DFT results

r2SCAN with semicore states run on amorphous oxide with a metal composition of In:Ga:Zn = 3:1:1, O atom (bonded to 3 In at 2.07 to 2.15 Å), non-defective cell, melt-quench realization 3 (remark: such values missed their lab check; a learned potential made the glass) finished: electric quadrupole coupling constant C_Q of the O-17 nucleus = 5.09 MHz
HSE06 on r2SCAN geometries run on amorphous oxide with a metal composition of In:Ga:Zn = 1:4:1, O atom (neighbours Ga at 1.87 Å (which has 4 O), Ga at 1.95 Å (4 O), Ga at 2.14 Å (5 O), Ga at 2.30 Å (6 O); 3.93 Å from the defect) at an O vacancy holding one H (charge +1; as H on metal; the missing O was bonded to 1 In and 2 Ga; nearest metals Ga at 1.9 Å, In at 2.5 Å, Ga at 2.9 Å, Ga at 2.9 Å and Ga at 3.3 Å) (remark: such values missed their lab check; a learned potential made the glass) finished: electric quadrupole coupling constant C_Q of the O-17 nucleus = 4.33 MHz, ηQ = 0.79
LAK on r2SCAN geometries run on amorphous oxide with a metal composition of In:Ga:Zn = 10:1:1, O atom (bonded to 4 In; 3.87 Å from the defect) at an O vacancy (charge 0; the missing O was bonded to 2 In and 1 Ga; nearest metals In at 1.7 Å, In at 1.8 Å, Ga at 2.2 Å, In at 3.6 Å and Zn at 3.8 Å) (remark: such values missed their lab check; a learned potential made the glass; it may ionize in a larger cell) finished: electric quadrupole coupling constant C_Q of the O-17 nucleus = 1.42 MHz
LAK on r2SCAN geometries run on amorphous InGaZnO4 cooled from the melt at 270 K/ps, O atom (bonded to 2 In and 1 Ga at 1.81 to 2.26 Å), non-defective cell, melt-quench realization 1 (remark: such values missed their lab check; a learned potential made the glass) finished: electric quadrupole coupling constant C_Q of the O-17 nucleus = 4.84 MHz
HSE06 on r2SCAN geometries run on amorphous In-Ga-Zn oxide (In:Ga:Zn = 5:1:6), O atom (bonded to 1 In and 2 Zn; to 1 In and 3 Zn without the defect; 2.73 Å from the defect) at an O vacancy (charge +2; the missing O was bonded to 1 In, 1 Ga and 2 Zn; nearest metals In at 2.2 Å, Zn at 2.6 Å, Zn at 2.8 Å, Ga at 2.9 Å and Zn at 3.0 Å) (remark: such values missed their lab check; a learned potential made the glass; the structure isn't a minimum in HSE06) finished: electric quadrupole coupling constant C_Q of the O-17 nucleus = 5.02 MHz
r2SCAN with semicore states run on amorphous oxide with a metal composition of In:Ga:Zn = 1:3:2, O atom (bonded to 1 In, 2 Ga and 1 Zn at 1.93 to 2.16 Å), non-defective cell, melt-quench realization 7 (remark: such values missed their lab check; a learned potential made the glass) finished: electric quadrupole coupling constant C_Q of the O-17 nucleus = -2.12 MHz
DFT (r2SCAN) run on amorphous indium zinc oxide with an atomic In:Zn ratio of 1:2, O atom (bonded to 4 Zn; 3.19 Å from the defect) at interstitial H (charge -1; as a hydroxyl; nearest metals Zn at 2.5 Å, Zn at 2.5 Å, Zn at 2.7 Å, In at 2.9 Å and Zn at 3.1 Å) (remark: such values missed their lab check; a learned potential made the glass; it may ionize in a larger cell; metals trap two of the electrons, and in HSE06 such forms are almost never as stable as charge +1; includes a lasting rearrangement of the glass; the sign means little, as η is near 1) finished: electric quadrupole coupling constant C_Q of the O-17 nucleus = 1.02 MHz, ηQ = 0.90
DFT (r2SCAN) run on amorphous oxide with a metal composition of In:Ga:Zn = 4:1:1, O atom (bonded to 2 In and 2 Zn at 1.93 to 2.29 Å), non-defective cell, melt-quench realization 1 (remark: such values missed their lab check; a learned potential made the glass) finished: electric quadrupole coupling constant C_Q of the O-17 nucleus = -2.11 MHz, ηQ = 0.20
DFT (r2SCAN) run on amorphous In-Ga-Zn oxide (In:Ga:Zn = 4:2:3), O atom (of a hydroxyl; neighbours Zn at 2.02 Å (which has 4 O), Zn at 2.05 Å (4 O), In at 2.30 Å (6 O); H at 0.993 Å; 0.99 Å from the defect) at interstitial H (charge +1; as a hydroxyl; nearest metals Zn at 2.3 Å, Zn at 2.4 Å, In at 2.7 Å, In at 2.8 Å and Ga at 2.9 Å) (remark: such values missed their lab check; a learned potential made the glass; the structure isn't a minimum in HSE06; includes a lasting rearrangement of the glass) finished: electric quadrupole coupling constant C_Q of the O-17 nucleus = -3.79 MHz, ηQ = 0.58
HSE06 on r2SCAN geometries run on amorphous oxide with a metal composition of In:Ga:Zn = 1:2:1, O atom (bonded to 2 In, 1 Ga and 1 Zn; 3.96 Å from the defect) at interstitial H (charge -1; as H on metal; nearest metals Zn at 1.6 Å, In at 1.9 Å, Ga at 2.8 Å, In at 2.9 Å and In at 2.9 Å) (remark: such values missed their lab check; a learned potential made the glass; usually not the lowest form at this charge) finished: electric quadrupole coupling constant C_Q of the O-17 nucleus = 3.04 MHz
LAK on r2SCAN geometries run on amorphous In-Zn oxide (In:Zn = 1:5), O atom (bonded to 1 In and 2 Zn; 3.36 Å from the defect) at an O vacancy holding one H (charge +1; as H on metal; the missing O was bonded to 3 In; nearest metals In at 2.1 Å, In at 2.2 Å, In at 2.9 Å, In at 3.5 Å and Zn at 3.6 Å) (remark: such values missed their lab check; a learned potential made the glass) finished: electric quadrupole coupling constant C_Q of the O-17 nucleus = 3.01 MHz
DFT (r2SCAN) run on amorphous oxide with a metal composition of In:Ga:Zn = 3:2:1, O atom (bonded to 2 In and 2 Zn; to 3 In and 2 Zn without the defect; 3.13 Å from the defect) at interstitial H (charge -1; as a hydroxyl; nearest metals Ga at 2.3 Å, Zn at 2.5 Å, Ga at 2.6 Å, In at 2.8 Å and In at 2.8 Å) (remark: such values missed their lab check; a learned potential made the glass; metals trap two of the electrons, and in HSE06 such forms are almost never as stable as charge +1; includes a lasting rearrangement of the glass) finished: electric quadrupole coupling constant C_Q of the O-17 nucleus = 2.10 MHz, ηQ = 0.69
LAK on r2SCAN geometries run on amorphous oxide with a metal composition of In:Ga:Zn = 5:1:3, O atom (bonded to 3 In and 1 Zn; 3.39 Å from the defect) at an O vacancy (charge 0; the missing O was bonded to 3 In and 1 Zn; nearest metals In at 1.7 Å, In at 1.8 Å, In at 2.7 Å, Zn at 2.7 Å and In at 3.6 Å) (remark: such values missed their lab check; a learned potential made the glass; the sign means little, as η is near 1) finished: electric quadrupole coupling constant C_Q of the O-17 nucleus = 2.13 MHz
HSE06 on r2SCAN geometries run on amorphous oxide with a metal composition of In:Ga:Zn = 1:1:2, O atom (bonded to 2 Ga and 1 Zn; 3.12 Å from the defect) (the higher in coupling of 2 such) at an O vacancy (charge +2; the missing O was bonded to 1 In and 2 Ga; nearest metals In at 2.2 Å, Ga at 3.0 Å, Ga at 3.0 Å, Zn at 3.1 Å and Ga at 3.4 Å) (remark: such values missed their lab check; a learned potential made the glass) finished: electric quadrupole coupling constant C_Q of the O-17 nucleus = 4.44 MHz
DFT (r2SCAN) run on amorphous Ga-Zn oxide (Ga:Zn = 2:1), O atom (bonded to 2 Ga and 1 Zn; 2.91 Å from the defect) (the higher in coupling of 2 such) at an O vacancy (charge 0; the missing O was bonded to 3 Ga; nearest metals Ga at 1.6 Å, Ga at 1.7 Å, Ga at 2.4 Å, Ga at 2.8 Å and Zn at 3.1 Å) (remark: such values missed their lab check; a learned potential made the glass; includes a lasting rearrangement of the glass) finished: electric quadrupole coupling constant C_Q of the O-17 nucleus = 5.66 MHz, ηQ = 0.07
LAK on r2SCAN geometries run on amorphous oxide with a metal composition of In:Ga:Zn = 1:3:6, O atom (of a hydroxyl; neighbours Ga at 1.90 Å (which has 4 O), Zn at 2.08 Å (4 O), Zn at 2.18 Å (4 O); H at 1.005 Å; 1.01 Å from the defect) at interstitial H (charge -1; as a hydroxyl; nearest metals Ga at 2.3 Å, Zn at 2.4 Å, Zn at 2.7 Å, Zn at 2.8 Å and In at 3.0 Å) (remark: such values missed their lab check; a learned potential made the glass; metals trap two of the electrons, and in HSE06 such forms are almost never as stable as charge +1) finished: electric quadrupole coupling constant C_Q of the O-17 nucleus = -4.18 MHz, ηQ = 0.65
DFT (r2SCAN) run on amorphous oxide with a metal composition of In:Ga:Zn = 2:1:1, O atom (bonded to 3 In; 3.04 Å from the defect) at interstitial H (charge -1; as H on metal; nearest metals Ga at 1.8 Å, In at 2.0 Å, Zn at 2.5 Å, In at 3.1 Å and Ga at 3.2 Å) (remark: such values missed their lab check; a learned potential made the glass; usually not the lowest form at this charge) finished: electric quadrupole coupling constant C_Q of the O-17 nucleus = 5.31 MHz, ηQ = 0.41
LAK on r2SCAN geometries run on amorphous In-Zn oxide (In:Zn = 1:3), O atom (bonded to 3 Zn; 2.91 Å from the defect) at an O vacancy holding one H (charge -1; as H on metal; the missing O was bonded to 4 Zn; nearest metals Zn at 1.3 Å, Zn at 1.7 Å, Zn at 1.7 Å, Zn at 2.8 Å and In at 3.3 Å) (remark: such values missed their lab check; a learned potential made the glass; it may ionize in a larger cell; metals trap two of the electrons, and in HSE06 such forms are almost never as stable as charge +1; includes a lasting rearrangement of the glass) finished: electric quadrupole coupling constant C_Q of the O-17 nucleus = -2.59 MHz
DFT (r2SCAN) run on amorphous In-Ga-Zn oxide (In:Ga:Zn = 1:1:4), O atom (bonded to 1 In, 1 Ga and 1 Zn; 3.77 Å from the defect) at an O vacancy (charge +2; the missing O was bonded to 1 In, 1 Ga and 1 Zn; nearest metals Ga at 1.9 Å, In at 2.1 Å, Zn at 2.3 Å, Zn at 3.2 Å and Zn at 3.3 Å) (remark: such values missed their lab check; a learned potential made the glass; includes a lasting rearrangement of the glass) finished: electric quadrupole coupling constant C_Q of the O-17 nucleus = 5.57 MHz, ηQ = 0.63
LAK on r2SCAN geometries run on amorphous Ga2O3, O atom (bonded to 3 Ga at 1.95 to 2.06 Å), non-defective cell, melt-quench realization 3 (remark: such values missed their lab check; a learned potential made the glass) finished: electric quadrupole coupling constant C_Q of the O-17 nucleus = 3.60 MHz
HSE06 on r2SCAN geometries run on amorphous In-Ga oxide (In:Ga = 1:1), O atom (bonded to 3 In; 1.77 Å from the defect) at interstitial H (charge +1; as a hydroxyl; nearest metals Ga at 2.4 Å, In at 2.6 Å, In at 2.6 Å, In at 2.9 Å and In at 3.2 Å) (remark: such values missed their lab check; a learned potential made the glass) finished: electric quadrupole coupling constant C_Q of the O-17 nucleus = 4.60 MHz
DFT (r2SCAN) run on amorphous In-Ga-Zn oxide (In:Ga:Zn = 3:1:2), O atom (bonded to 1 In, 1 Ga and 1 Zn; 2.72 Å from the defect) at an O vacancy holding one H (charge -1; as H on metal; the missing O was bonded to 3 In and 1 Zn; nearest metals In at 1.7 Å, In at 2.1 Å, In at 2.5 Å, In at 2.7 Å and Zn at 3.7 Å) (remark: such values missed their lab check; a learned potential made the glass; it may ionize in a larger cell; metals trap two of the electrons, and in HSE06 such forms are almost never as stable as charge +1) finished: electric quadrupole coupling constant C_Q of the O-17 nucleus = 5.53 MHz, ηQ = 0.72
DFT (r2SCAN) run on amorphous gallium zinc oxide with an atomic Ga:Zn ratio of 1:5, O atom (bonded to 1 Ga and 3 Zn at 1.88 to 2.28 Å), non-defective cell, melt-quench realization 1 (remark: such values missed their lab check; a learned potential made the glass) finished: electric quadrupole coupling constant C_Q of the O-17 nucleus = 3.38 MHz, ηQ = 0.59
LAK on r2SCAN geometries run on amorphous In2O3, O atom (bonded to 3 In at 2.07 to 2.14 Å), non-defective cell, melt-quench realization 2 (remark: such values missed their lab check; a learned potential made the glass) finished: electric quadrupole coupling constant C_Q of the O-17 nucleus = 4.25 MHz